Computed values

HfSe(100) surface (space group I4₁md), d_slab = 10.6 Å by r2SCAN+rVV10 (remark: doubtful: the gap is so narrow that the bands may be crossed or inverted) -> calculated smallest direct gap 0.185 eV
Pb2STe (space group C2/m), (001) surface, 7.2 Å film by HISS -> electron affinity χ 3.86 eV